Relaxed structures from a DFT study of the reaction MoCl4* → MoCl3* + Cl* on Si-terminated Mo3Si(110) precovered with 14.8 H per nm²

They can include metastable forms and reference structures, such as a clean host or a free molecule. Learned potentials proposed many of the starting structures, and made any amorphous part.

A slab (H20Mo48Si24), relaxed in rev-vdW-DF2 with the first 32 atoms held:
92
Lattice="11.9807 0 0 -3.9936 11.2955 0 0 0 22.5" pbc="T T F"
Si 5.99 0 6
Si 9.984 1.412 6
Si 1.997 2.824 6
Si 5.99 4.236 6
Si -1.997 5.648 6
Si 1.997 7.06 6
Si 5.99 8.472 6
Si -1.997 9.884 6
Mo 0.499 0.706 6.865
Mo 3.494 0.706 6.865
Mo -0.499 3.53 6.865
Mo 8.486 3.53 6.865
Mo 4.493 6.354 6.865
Mo 7.488 6.354 6.865
Mo 0.499 9.178 6.865
Mo 3.494 9.178 6.865
Mo 7.987 0.706 7.729
Mo 5.99 2.118 7.729
Mo 3.994 3.53 7.729
Mo 1.997 4.942 7.729
Mo 0 6.354 7.729
Mo -1.997 7.766 7.729
Mo 7.987 9.178 7.729
Mo 5.99 10.589 7.729
Mo 1.498 2.118 8.594
Mo 10.483 2.118 8.594
Mo 6.489 4.942 8.594
Mo 9.485 4.942 8.594
Mo 2.496 7.766 8.594
Mo 5.491 7.766 8.594
Mo -1.498 10.589 8.594
Mo 1.498 10.589 8.594
Si 11.968 0.009 9.393
Si 3.989 1.405 9.418
Si 0.002 4.224 9.411
Si 4.008 5.638 9.441
Si 7.984 7.056 9.416
Si 0.001 8.45 9.431
Si 3.993 9.902 9.404
Si 7.984 2.834 9.453
Mo 6.573 0.757 10.3
Mo 5.43 3.456 10.315
Mo 2.515 3.607 10.334
Mo 1.508 6.256 10.302
Mo -1.456 6.399 10.341
Mo -2.556 9.12 10.268
Mo 9.421 0.684 10.363
Mo 6.52 9.233 10.355
Mo 1.995 0.658 11.116
Mo 0.009 2.094 11.131
Mo 9.985 3.524 11.142
Mo 8.004 4.949 11.149
Mo 5.997 6.39 11.135
Mo 4.002 7.776 11.099
Mo -0.016 10.557 11.126
Mo 1.977 9.175 11.16
Mo 4.373 1.954 11.963
Mo 0.38 4.79 12.109
Mo 8.441 7.636 12.102
Mo -0.469 7.832 12.066
Mo 4.363 10.477 12.123
Mo 7.611 10.639 12.093
Mo 7.503 2.233 12.414
Mo 3.545 5.039 12.424
H 0.648 0.972 12.51
H 8.666 3.786 12.544
H 4.666 6.644 12.512
H 3.389 8.857 12.54
H -0.733 3.253 12.554
Si 5.856 4.112 12.629
H 7.308 6.114 12.562
Si 5.984 0.088 12.669
Si 1.789 6.947 12.685
Si -2.027 9.745 12.678
Si 2.035 2.92 12.84
Si 9.869 1.261 12.859
Si -1.904 5.767 12.926
Si 6.175 8.679 12.944
H 6.856 3.347 13.745
H 2.934 6.248 13.702
H 7.103 10.07 13.701
H 6.914 1.432 13.827
H 8.55 2.089 13.788
H 0.442 4.79 13.835
H 4.836 4.852 13.752
H 8.28 7.674 13.826
H 4.59 10.55 13.838
H 3 4.295 13.871
H 10.529 1.463 14.193
H 1.866 2.338 14.213
H 9.698 5.216 14.27
H 5.747 8.183 14.285
